Simulation summary

Ti2Pt3Zn (C2/m), (100) surface, 12.3 Å film | HSE06 | computed band gap 0.00 eV
InGa3Se3S (Pm, no. 6), 2D slab, 1 layer | rev-vdW-DF2 | ionization energy 6.15 eV
In2Al2As3Sb (P3m1), S substituting for Sb, 1 in 4 | PBEsol | energy of substitution -0.56 eV
KLaS2 (R-3m), Y substituting for La, 1 in 7 | r2SCAN+rVV10 | energy of substitution 0.08 eV